According to DFT (r2SCAN), a neutral Al interstitial (Al_i) in ordered In0.8Al0.2N (Cm, No. 8) (30-atom cell) has a maximum host-atom displacement Δr_max of 0.361 Å.
At the hybrid DFT (HSE06) level, a (010)-oriented Be2MgTe3 surface (Cc, No. 9) (6.3 Å film) shows a mean distance to the closest neighbouring atom of 2.434 Å, an extent of the slab's atomic coordinates along the surface normal of 4.308 Å and a minimum interatomic distance of 2.347 Å.
According to mBEEF, HfZrNi4Cu6 (Immm) (remark: doubtful: it includes the strain energy of another functional's geometry) has a formation energy of -0.20 eV/atom.
According to r²SCAN+D3(BJ)-ATM, substitutional Mg on the Zn site (Mg_Zn) in ZnSr2Si2O7 (P-42_1m, No. 113) (1 in 4) has a substitution energy of -2.76 eV.
According to hybrid DFT (HSE06), a neutral Te vacancy (V_Te) (site 1 of 4) in SnPb4SeTe4 (I4mm, No. 107) (30-atom cell, from the pure elements) (remark: doubtful: it includes the strain energy of another functional's geometry) has a formation energy of 2.34 eV.
At the r²SCAN+rVV10 level, Cu2FeSnS4 (I-42m) (remark: not the ground state) shows a highest spin magnetic moment among all atomic sites of 3.316 μ_B.
At the DFT (PBEsol) level, substitutional Co on the Ru site (Co_Ru) in Pt2RuNb (P4/mmm, No. 123) (1 in 8) shows a DOS within ~0.4 eV of E_F of 0.584 states/eV per atom, a spin polarization near the Fermi level of -3.01 %, a cell spin magnetic moment of 0.701 μ_B and a highest spin magnetic moment among all atomic sites of 0.642 μ_B.
At the DFT (r2SCAN) level, Cu substituting for Ni (site 1 of 3) in Fe3Co4Ni5 (P2/m) (1 in 10) shows a DOS within ~0.4 eV of E_F of 0.634 states/eV per atom, a spin polarization near the Fermi level of -57.63 %, a cell spin magnetic moment of 37.58 μ_B and a highest spin magnetic moment among all atomic sites of 3.061 μ_B.
At the MS2 level, Al2Ga3B3P8 (P222, No. 16) shows a formation energy of -0.34 eV/atom.
According to DFT (r2SCAN), substitutional As on the Bi site (As_Bi) in Bi2Ni (Pa-3, No. 205) (1 in 16) has a DOS within ~0.4 eV of E_F of 0.474 states/eV per atom.
At the optPBE-vdW level, Pd3HfSc2Ge3 (Amm2, No. 38) shows a DOS within ~0.2 eV of E_F of 0.630 states/eV per atom.
According to WC, substitutional Zn on the In site (Zn_In) in GaIn2Mg6 (P-62m, No. 189) (1 in 6) (remark: doubtful) has a DOS within ~0.4 eV of E_F of 0.311 states/eV per atom.